Calculated properties

Q: What does r2SCAN+rVV10 give for a Ni (100) contact to 1L-MoSSe (S side down)?
A: The unrelaxed work of separation W_sep is 1.94 J/m², the interface distance d is 1.92 Å, the work function Φ of the contact is 5.05 eV and the E_vac(with sheet) − E_vac(without sheet) is -0.754 eV.

Task: estimate the r2SCAN+rVV10 result for the LaScO3 (001) (orthorhombic perovskite structure)–W (110) interface.
Answer: interface spacing 1.46 Å